First-principles data

Calculations on a Ga vacancy with added 2 H near the interface of amorphous SiO2 on amorphous InGaZnO4 (2.6 Å into the amorphous InGaZnO4 from interface 1) with HISS (remark: one site in one model; includes a wider rearrangement of the stack; the same calculation in HSE06 missed its lab check) yield a thermodynamic charge-state transition energy (+1/-1) measured from the valence band top of amorphous InGaZnO4 of 1.81 eV.

Calculations on the aqueous reaction CH3C(O)OOH + GeH2(OH)(GeH3) → CH3COOH + GeH(OH)2(GeH3) (undissociated molecules at 1 mol/L in pure water, no explicit solvent) with DLPNO-CCSD(T)/CBS//B3LYP-D4 plus ωB97M-V/SMD solvation (remark: checked against only a few measurements) yield a G(products) − G(reactants) at 25 °C of -389.1 kJ mol⁻¹.

Calculations on an O atom (bonded to 2 Ga and 2 Zn at 1.85 to 2.12 Å) in non-crystalline In–Ga–Zn oxide with [In]:[Ga]:[Zn] = 2:1:1 (defect-free, quenched sample 7) with DFT-r2SCAN (remark: such values missed their lab check; a learned potential made the glass) yield a ¹⁷O quadrupole coupling constant (C_Q) of -3.18 MHz and an EFG tensor asymmetry of 0.69.

Calculations on the reaction GeCl2(g) → GeCl2* (addition to dangling bonds; the Ge atom bridges the two sites) at the two atoms of the upper terrace's last dimer (bare Si and bare Si) on clean 2×1-reconstructed Si(001) surface containing rebonded SB steps (4.73 nm² cell) with RPBE//r²SCAN+rVV10 (remark: not checked against measurements; other bonds change too; the steps were kept buckled, though a level form with spins is lower in some methods) yield an energy change on going from the separated reactants to the product of -0.97 eV.

Calculations on a 6-atom Ru cluster on Cu(111) (unreacted with the surface) with DFT-PBEsol (remark: the same calculation in r2SCAN+rVV10 missed its lab check; its magnetic state differs between methods) yield an energy of the heaped or upright form less the flat-lying form of 1.11 eV.

Calculations on interstitial Cl in AuAl2 in Fm-3m (most stable site, Cl taken from HCl with release of H2) with r²SCAN+rVV10 on rescaled r²SCAN geometries (remark: not checked against measurements) yield a solution energy without ZPE correction of 3.08 eV and an energy of solution corrected for zero-point vibrations using r2SCAN frequencies of 3.06 eV.

Calculations on the reaction SiN(CH3)2* → N(CH3)2* + Si* on Si-terminated NiSi2(111) with rev-vdW-DF2 (remark: this method missed its lab check) yield a transition-state energy relative to the adsorbed reactant of 0.62 eV.

With DFT-HSE06, we obtain for F_As in zinc-blende GaAs (in its lowest form at each charge) a thermodynamic transition level ε(+2/0) relative to the valence band maximum at a hydrostatic volumetric strain of -1.5% of 0.492 eV, a thermodynamic transition level ε(+2/0) relative to the valence band maximum at a hydrostatic volumetric strain of +1.5% of 0.641 eV, a defect level (+2/0) above Ev with -2% biaxial strain in the (001) plane, in the energetically preferred orientation of 0.267 eV, a defect level (+2/0) above Ev with +2% biaxial strain in the (001) plane, in the energetically preferred orientation of 0.501 eV, a CTL (+2/0) from the valence band edge at -1% strain, [110] uniaxial loading, most favourable orientation of 0.464 eV and a CTL (+2/0) from the valence band edge at +1% strain, [110] uniaxial loading, most favourable orientation of 0.557 eV.

Calculations on an O atom (bonded to 1 In and 2 Zn at 1.89 to 2.04 Å) in amorphous In-Ga-Zn oxide (In:Ga:Zn = 4:2:3) (defect-free, quenched sample 2) with HSE06 on r²SCAN geometries (remark: such values missed their lab check; a learned potential made the glass) yield a ¹⁷O quadrupole coupling constant (C_Q) of 4.11 MHz.

Calculations on I_Te in t-Te (with the pure elements as reservoirs) with r²SCAN+rVV10 with HSE06 band edges (remark: an unsure finite-size correction; not checked against measurements) yield a formation energy with the Fermi level at midgap of 0.34 eV and a most stable charge state with the Fermi level at midgap of 1 e.

Calculations on the (11-23) twin boundary of TaN in its WC-type structure with DFT-r2SCAN yield a r_max of interstitial sites (site centre to nearest nucleus) of 2.34 Å.

With B2GP-PLYP-D3(BJ)//ωB97X-D3(BJ), we obtain for the gas-phase dissociation SiH3(dmp) → SiH3 + dmp (dmp: 3-dimethylaminopropyl) (remark: not checked against measurements) a BDE at 0 K of 3.60 eV.